* In2SeS, two-dimensional crystal, 2L, θ = 180°, Se atop In: r2SCAN+D4 (remark: doubtful) ionization energy 6.29 eV
* Ni3Pt3CoMn (Pmm2, no. 25), 1/1 superlattice: revPBE net magnetic moment 1.09 μB/atom
* VTe2, two-dimensional crystal, double layer, interlayer rotation 180°, Te–Te eclipsed across the interface: PBE+D3(BJ) density of states within about 0.2 eV of the Fermi level 0.632 states/eV per atom, spin polarisation near the Fermi level -16.57 %, largest spin moment on one atom 0.672 μB, binding energy of the two layers 0.370 J/m²
* AlGaS3 (Cc, no. 9): PBE volume 22.7 Å³/atom
* MoTe2, sheet, two layers, turned 180°, Te over Mo: LDA binding energy of the two layers 0.249 J/m²
* TaS2, two-dimensional crystal, 2L, θ = 180°, S atop Ta: r2SCAN+D3(BJ) work function 5.11 eV
* PbLa3 (Pm-3m, no. 221): r2SCAN theoretical band gap 0.00 eV
* SnZnCu2Se2S2 (P-4, no. 81), 2/2 superlattice: PET-MAD-S 1.6 (machine-learned potential) shear modulus (Hill average) 26.81 GPa, Young's modulus (Hill average) 70.75 GPa
* Ni2PtPdCo2 (P3m1, no. 156), 2/2 superlattice: r2SCAN (remark: doubtful: it includes the strain energy of another functional's geometry) formation energy 0.04 eV/atom
* WSSe, two-dimensional crystal: LDA (remark: doubtful: it includes the strain energy of another functional's geometry) formation energy -0.76 eV/atom
* Hg2ZnSTe2 (P3m1, no. 156): PET-MAD-S 1.6 (machine-learned potential) volume 30.0 Å³/atom
* Fe2SeTe (P-6m2, no. 187): r2SCAN net magnetic moment 1.36 μB/atom